bcc Mo Σ33 (33.6°) asymmetric grain boundary (-2 -13 5)/(-3 -3 2) with an C interstitial, site ranked 2 of 76 by stability with a machine-learned interatomic potential (1 = most stable), 0.72 solute atoms/nm² by r²SCAN + Landauer transport (remark: this method missed its lab check on pure metals' clean boundaries) → change in specific resistance relative to the clean grain boundary 0.030 fΩ m², resistance–area product (RA) 0.868 fΩ m², mean reflection coefficient for electrons arriving from the (-2 -13 5) grain 51.7 %, mean reflection coefficient for electrons arriving from the (-3 -3 2) grain 51.0 %, areal Landauer conductance 0.5911 ×10¹⁵ S/m²